Calculated properties

We ran DFT-r2SCAN on the (11-20) surface of GeSi5C2 in P3m1 (8.4 Å film) and found that its ionization energy is 4.69 eV.
We ran r²SCAN+D3(BJ) on cadmium substituting for indium (site 2 of 2) in InTeH in No. 1 (1/8 substitution) and found that its lattice constant a is 4.386 Å, its lattice constant b is 4.392 Å, its lattice constant c is 10.39 Å, its mean distance from the doped site to its 4 nearest neighbours is 2.808 Å and its change in volume per atom is -3.460 %.
When a neutral Rb vacancy (site 2 of 3) in Rb3KCu2P2 in Pm (32-atom cell) is calculated with r²SCAN+rVV10, the largest spin moment on one atom is 0.056 μB.
We ran rVV10 on a sheet of GaCl in C2/m (1 layer) and found that its electron affinity is 4.61 eV.
We ran DFT-HSE06 on a (100) slab of CuUAs2 in No. 129 (film thickness 5.9 Å) and found that its density of states within about 0.2 eV of the Fermi level is 0.175 states/eV per atom, its spin polarisation near the Fermi level is 73.98 % and its largest spin moment on one atom is 2.363 μB.
When Cu2FeMnTe4 in No. 111 is calculated with PBEsol+DMFT (remark: not the ground state), the largest lasting moment of a d shell in the paramagnet is 3.336 μB and the largest instantaneous moment of a d shell is 3.548 μB.
When a neutral native carbon interstitial in Ni3C in No. 182 (24-site supercell) is calculated with DFT-r2SCAN, the largest shift of a host atom is 0.144 Å.
When a neutral nitrogen monovacancy (next to 1 Hf and 5 Ti) in Ti4HfC2N3 in No. 12 (30 atoms per supercell, pure elements as reference) is calculated with DFT-r2SCAN, the formation energy is 3.14 eV.
We ran r²SCAN+D3(BJ)-ATM on a 2D form of Mo2S3Te in No. 12 (2L) (remark: doubtful) and found that its electron effective mass is 0.66 electron masses.
We ran DFT-r2SCAN on the (001) surface of Ca3VN3 in Cmcm (7.5 Å film) and found that its ionization energy is 2.98 eV.
We ran DFT-PBEsol on the (001) surface of BiInS3 in Pnma (13.0 Å film) and found that its electron affinity is 4.34 eV.
We ran DFT-r2SCAN on a neutral nitrogen interstitial defect in AuPt9Rh2 in No. 123 (24-site supercell) and found that its largest shift of a host atom is 0.232 Å.
When phosphorus substituting for germanium (site 1 of 11) in SnGe11 in No. 6 (1/44 substitution) is calculated with DFT-PBEsol (remark: doubtful), the substitution energy is 0.40 eV.
When a (100) slab of BiCaLi in No. 62 (film thickness 11.5 Å) is calculated with DFT-HSE06 (remark: doubtful: the cell's symmetry or starting geometry may have kept it from a lower structure), the electron affinity is 2.80 eV.
When CoMoVTi in No. 216 is calculated with DFT-HSE06, the calculated band gap is 0.00 eV.
When nitrogen substituting for oxygen (site 2 of 4) in JBW zeolite SiO2 (1/24 substitution) is calculated with r²SCAN+D4, the calculated widest gap near the Fermi level is 3.768 eV and the calculated gap between filled and empty levels is 1.618 eV. When undoped SiO2 (phase not stated) is measured, the band gap is 9.0 eV (indirect).